DFT results

Crystal  Symmetry  Case  Functional  Remark  Result
tetragonal MoPt$_{6}$Pd  P4/mmm  neutral vacant molybdenum site (Va$_{\mathrm{Mo}}$), 32 atoms per supercell  r²SCAN  -  near-Fermi-level density of states (DOS, window half-width ≈ 0.4 eV) 1.010 states/eV per atom
CaMg8Y3  P3m1  La substituting for Y (next to 3 Ca, 12 Mg and 1 Y), 1 in 9  optB88-vdW  -  near-Fermi-level density of states (DOS, window half-width ≈ 0.4 eV) 0.992 states/eV per atom
monoclinic PtPd$_{3}$Te$_{8}$  C2/m  -  r²SCAN+D3(BJ)  -  near-Fermi-level density of states (DOS, window half-width ≈ 0.4 eV) 0.443 states/eV per atom
orthorhombic ordered Hf$_{0.5}$Zr$_{1.5}$N  Cmmm  -  optB88-vdW  -  near-Fermi-level density of states (DOS, window half-width ≈ 0.4 eV) 0.512 states/eV per atom
Ba2SrAg6  P6/mmm  Pb substituting for Ag, 5.56% Pb  HSE06  -  near-Fermi-level density of states (DOS, window half-width ≈ 0.4 eV) 0.380 states/eV per atom
infinite-layer SrCuO$_{2}$  P4/mmm  copper-site silicon (Si$_{\mathrm{Cu}}$), with 12.5% silicon  LDA  -  near-Fermi-level density of states (DOS, window half-width ≈ 0.4 eV) 0.271 states/eV per atom
Ag3GaTe4  I-42m  neutral B interstitial, 32-atom cell  SOGGA  -  near-Fermi-level density of states (DOS, window half-width ≈ 0.4 eV) 0.479 states/eV per atom
hexagonal Mn$_{7}$P$_{4}$  P$\bar{6}$m2  neutral vacant manganese site (Va$_{\mathrm{Mn}}$) (11-fold site), 33 atoms per supercell  HSE06  -  near-Fermi-level density of states (DOS, window half-width ≈ 0.4 eV) 0.319 states/eV per atom; spin polarization near the Fermi level -17.97 %; M$_{tot}$ per cell 55.76 μB; largest single-site spin moment (m$_{max}$) 4.080 μB
tetragonal Fe$_{5}$Pt$_{2}$PdNi$_{2}$  P4mm  iron-site molybdenum (Mo$_{\mathrm{Fe}}$) (next to 4 Fe and 8 Ni), with 20% molybdenum  LDA  doubtful  near-Fermi-level density of states (DOS, window half-width ≈ 0.4 eV) 0.968 states/eV per atom; spin polarization near the Fermi level -9.93 %; M$_{tot}$ per cell 0.402 μB; largest single-site spin moment (m$_{max}$) 2.847 μB
monoclinic Ag$_{5}$Al$_{7}$  Pm  -  HSE06  -  near-Fermi-level density of states (DOS, window half-width ≈ 0.4 eV) 0.276 states/eV per atom
AlB2-type BaGa2  P6/mmm  neutral H interstitial, 24-atom cell  HSE06  -  near-Fermi-level density of states (DOS, window half-width ≈ 0.4 eV) 0.406 states/eV per atom
CaAu6Zn6  P6/mmm  neutral Au-on-Zn antisite, 39-atom cell  HSE06  -  near-Fermi-level density of states (DOS, window half-width ≈ 0.4 eV) 0.286 states/eV per atom
Ni4AgAuSn8  C2/m  -  GGA-PBEsol  -  near-Fermi-level density of states (DOS, window half-width ≈ 0.4 eV) 0.379 states/eV per atom; energy relative to the composition-weighted average of Ni$_{2}$AuSn$_{4}$ and Ni$_{2}$AgSn$_{4}$ in their R$\bar{3}$m forms 0.796 meV atom⁻¹
Al₈MoTaTi₂  #6  -  LDA  -  near-Fermi-level density of states (DOS, window half-width ≈ 0.4 eV) 0.554 states/eV per atom
Fe3CoPtNi  Amm2  -  r²SCAN  -  near-Fermi-level density of states (DOS, window half-width ≈ 0.4 eV) 0.771 states/eV per atom; spin polarization near the Fermi level -64.54 %; largest single-site spin moment (m$_{max}$) 3.005 μB
Ba2MgAg7  P-4m2  -  HSE06  -  near-Fermi-level density of states (DOS, window half-width ≈ 0.4 eV) 0.354 states/eV per atom